Compound; System; Method; Remark; Reaction energy of filling the O vacancy (negative if favourable) (from ½Cl2, charge +2 when empty and +1 when filled, Fermi level at the conduction band minimum) [eV]
substitutional Cl at the O site in a-InGaZnO with In:Ga:Zn = 2:1:2; first coordination shell of the O site before defect formation: Zn 1.88 Å, Ga 2.07 Å, In 2.16 Å, In 2.34 Å; hybrid DFT (HSE06); "a learned potential made the glass; not checked against measurements; one site in one model; includes a lasting rearrangement of the glass"; -1.13